Compound  Symmetry  Theory  Bulk modulus B [GPa]
Ta4NiAl  P4/mcc, #124  r2SCAN  204